{"compound": "ordered PbSe0.4Te0.6", "space_group": "C2/m, no. 12", "system": "+0.5% equibiaxial strain in (001)", "method": "GFN1-xTB (tight binding)", "energy relative to the unstrained cell [meV/atom]": 0.842, "mean in-plane stress, positive in tension [GPa]": 0.941}
{"compound": "WGeSi", "space_group": "Cm, no. 8", "system": "ε_[010] = -1.5%, uniaxial", "method": "SevenNet-l3i5 (machine-learned potential)", "energy relative to the unstrained cell [meV/atom]": 1.395, "uniaxial stress, positive in tension [GPa]": -1.975}